First-principles data

HSE06 on r2SCAN geometries run on a-In–Ga–Zn–O with cation ratio In:Ga:Zn = 2:1:2, O atom (bonded to 1 In, 1 Ga and 2 Zn; 3.11 Å from the defect) at two interstitial H from a split H2 (charge 0; as one H on metal and a hydroxyl; the metals nearest to either H are In at 1.9 Å, Zn at 2.4 Å, Zn at 2.4 Å, Zn at 2.5 Å and Zn at 2.5 Å) (remark: such values missed their lab check; a learned potential made the glass) finished: nuclear quadrupole coupling constant C_Q of ¹⁷O = 1.44 MHz
RPBE on rescaled r2SCAN geometries run on Au [Fm-3m], free-standing (111) nanofilm (thickness 1.19 nm), 5-atomic-layer slab, ordered H adsorption on the top side at a coverage of 6.8 × 10¹⁴ atoms/cm², conduction along [10-1] at 300 K (remark: not checked against measurements) finished: Sharvin conductance per width G_Sh/W at a Fermi-level offset of -0.2 eV = 9.97 G₀/nm, Sharvin conductance per width G_Sh/W at a Fermi-level offset of -0.1 eV = 10.0 G₀/nm, Sharvin conductance per width G_Sh/W at a Fermi-level offset of +0.1 eV = 10.0 G₀/nm, Sharvin conductance per width G_Sh/W at a Fermi-level offset of +0.2 eV = 10.3 G₀/nm
ωB97M-V/SMD//B3LYP-D4 run on first intermediate in the aqueous cleavage of the Si-N bond of Si(NHSiH3)(NH2)2-NH2 (a cluster model of silicon nitride) by HF with HCl, 3 further explicit waters, etchant at 1 mol/L, its parts already together, associative path; at this point: adduct finished: Wiberg bond index (WBI) for the Si-N bond to the departing group = 0.48, IAO-derived charge of the silicon center = 1.73 e, intrinsic atomic orbital (IAO) charge of the departing nitrogen = -0.77 e, Si–O Wiberg index for the newly created bond = 0.42
DD-PBE0 on HSE06 geometries run on zinc-blende GaAs [F-43m], N–Ga complex (NAs–GaAs), charge +1, spin 1/2, about C1 symmetry, nucleus: As with 4 Ga at 2.44 to 2.47 Å, 4.16 Å from the atom with the most spin (remark: the isotropic part lacks core polarization) finished: ⁷⁵As isotropic hyperfine coupling constant a_iso = 13.5 MHz, ⁷⁵As anisotropic hyperfine constant b (A∥ = a + 2b) = 17.7 MHz
r2SCAN on HSE06 geometries run on ordered Hf0.5Zr0.5O2 [Pc], W replacing Hf (WHf), polar orthorhombic phase, Hf and Zr in alternate (001) planes, charge +1, spin 1/2, about C1 symmetry, nucleus: Zr with 7 O at 2.03 to 2.28 Å, 3.49 Å from the atom with the most spin (remark: hardly checked against measurements for such a metal; the isotropic part is numerically unsure by about 3 MHz; the isotropic part lacks core polarization; in a test radical the isotropic part was over 25% off the all-electron value) finished: ⁹¹Zr isotropic hyperfine coupling constant = -8.06 MHz
r2SCAN+rVV10 run on clean CaO(100), reaction Ca* + 2 HCl(g) + CO(g) → Ca vacancy holding 2 H + CaCl2(CO)(g) at a top Ca atom (originally bonded to 5 O), simulation cell with a 1.37 nm² cross-section parallel to the surface (remark: not checked against measurements) finished: overall reaction energy per removed atom = -0.26 eV
rev-vdW-DF2 run on Ir4 cluster on a (0001)-oriented α-Al2O3 substrate fluorinated to a surface density of 15.3 bridging F/nm², best structure from the search, no reaction with the substrate (remark: the same calculation in r2SCAN+rVV10 missed its lab check) finished: per-atom dissociation energy of the supported cluster into isolated adatoms = 3.61 eV, energy required to detach a single atom from the cluster onto the bare surface as an isolated adatom = 5.53 eV, excess energy per atom relative to the bulk metal = 3.93 eV, cohesive energy per atom of the adsorbed cluster, including its bonding to the surface, vs. free atoms (positive = bound) = 3.78 eV, splitting energy into 2-atom + 2-atom adsorbed clusters = 4.76 eV
PBEsol on r2SCAN geometries run on extra Sn atom in phosphosilicate glass with one P to eight Si, net charge 0, mean of the cells (remark: not checked against measurements; the glass is a bond-switching model; an electronic state is unsure; a lower path may be missing; charge or spin leaves the guest in some cells) finished: migration energy barrier to a distance of 10 Å, referenced to the lowest site = 3.00 eV